formula, case, method, remark, quadrupole coupling C_Q of ⁷¹Ga [MHz]
a-InGaZnO₄ model prepared by cooling at 270 K/ps, "Ga atom (bonded to 4 O; 2.54 Å from the defect) at interstitial H (charge -1; as H on metal; nearest metals Zn at 1.7 Å, In at 1.8 Å, Ga at 2.5 Å, Zn at 3.3 Å and Zn at 3.3 Å)", HSE06 on r2SCAN geometries, such values missed their lab check; a learned potential made the glass; usually not the lowest form at this charge, -17.3